Calculated properties

Within DFT (LDA), CsK3H4 (I4/mmm, No. 139) is found to have a mean atomic volume of 22.9 Å³ per atom.
Zr3Ti3Ga2P (P-62m) was studied in DFT-HSE06, where its formation energy equals -0.84 eV/atom.
CdHe2HfF6 (Fm-3m, No. 225) (on the lattice of CdHe2TiF6) was studied in DFT (LDA) (remark: without LO-TO splitting), where its highest-frequency Γ mode without LO–TO splitting equals 796 cm^-1.
Sc2InAl2N5 (R-3m, No. 166) was studied in r2SCAN0, where its calculated minimum direct band gap equals 3.889 eV.
Within LDA+SOC, delta1-MoN (+1.2% shear strain between [11-20] and [0001]) is found to have a D(E) averaged from about 0.2 eV below to about 0.2 eV above EF of 0.551 states/eV per atom and a ⟨vF⟩ of 6.158 10⁵ m/s.
Within PET-MAD-S 1.6 (machine-learned potential), PtPbS (Pca21, No. 29) is found to have a mean atomic volume of 20.7 Å³ per atom.
BeCdSeTe (Pmm2, No. 25) (+1.5% uniaxial strain along [001], other dimensions held) was studied in DFT-PBEsol (remark: without LO-TO splitting), where its highest-frequency Γ mode without LO–TO splitting equals 462 cm^-1.
K2HgBr3Cl (Cm) was studied in DFT-r2SCAN, where its average ε∞ equals 3.195 and its n_avg (long-wavelength limit, mean over directions) equals 1.787.